{"formula": "tetragonal SnO2(100)/trigonal CaCd2Sb2(0001)", "xc": "r²SCAN+rVV10", "work per unit area to separate the interface into two free surfaces [J m⁻²]": 0.69, "shortest distance across the interface [angstrom]": 2.27, "interface dipole Δ [eV]": 1.48}
{"formula": "hexagonal Tc(0001)/cubic HfN(100)", "xc": "r²SCAN+rVV10", "work per unit area to separate the interface into two free surfaces [J m⁻²]": 3.36, "shortest distance across the interface [angstrom]": 2.18, "Φ(film) − Φ(substrate) [eV]": 2.69}
{"formula": "SrHf0.5Sn0.5O3/PbZr0.25Ti0.75O3 on PbZr0.25Ti0.75O3(001)", "xc": "a dielectric-dependent hybrid+SOC", "remark": "this method failed a lab check: barrier for electrons", "conduction band lineup (second layer measured from the first layer) [eV]": -2.769}
{"formula": "cubic TiIr3(100)/cubic SrZrO3(100)", "xc": "r²SCAN+rVV10 with HSE06 band edges", "remark": "this method failed a lab check: a barrier's change between two metals on one substrate", "n-SBH [eV]": 1.24, "p-SBH [eV]": 3.61}